Simulation summary

With r2SCAN+rVV10, we obtain for an m-ZrO$_2$ (111) slab in vacuum (P21/c, 6 cation layers) (bare, doped with 2 La for Zr and 1 O vacancy per 49 Å² cell, dopants in the outermost cation layer) (remark: not checked against measurements) an E$_{sol}$ (from h-La$_2$O$_3$, releasing m-ZrO$_2$) of -0.714 eV per La and a vacuum-level offset of the doped film minus that of the undoped film (dopant-side face relative to the opposite face) of -0.53 eV.